When Ca6Pd2Ag (P-31m) is calculated with DFT-r2SCAN, the product λ⟨ω²⟩ of EPC constant and mean square phonon frequency in r2SCAN, with any SOC correction is 34 meV² and the electron-phonon-coupling-weighted log-average phonon energy is 7.8 meV.
When hexagonal Ga1 Hf2 N1 (P6_3/mmc) is calculated with Eliashberg theory (on r2SCAN's linear response, with PBEsol's spin-orbit correction), the product λ⟨ω²⟩ of EPC constant and mean square phonon frequency in r2SCAN, with any SOC correction is 288 meV² and the α²F-weighted log-average phonon energy from r2SCAN, including any correction for SOC is 17.2 meV.
We ran DFT-r2SCAN on orthorhombic Ge1 N1 Ti3 (Cmcm) and found that its product λ⟨ω²⟩ of EPC constant and mean square phonon frequency in r2SCAN, with any SOC correction is 365 meV² and its α²F-weighted log-average phonon energy from r2SCAN, including any correction for SOC is 27.6 meV.
We ran DFT-r2SCAN on YB4 (P4/mbm) and found that its product λ⟨ω²⟩ of EPC constant and mean square phonon frequency in r2SCAN, with any SOC correction is 801 meV² and its α²F-weighted log-average phonon energy from r2SCAN, including any correction for SOC is 38.3 meV.